Calculated properties

With DFT (r2SCAN), we obtain for Sb on the Si sublattice at the Σ3 (111)[1$\bar{1}$0] symmetric tilt GB of CaF2-type NiSi$_2$ (site of lowest segregation energy, one solute atom per 0.88 nm²) a d$_{min}$(Sb-Ni) at the Sb solute of 2.51 Å, a d$_{min}$(Sb-Si) at the Sb solute of 2.52 Å, a QTAIM charge of the Sb solute of 0.17 e and a volume of the Voronoi polyhedron around the Sb solute of 21.3 Å³.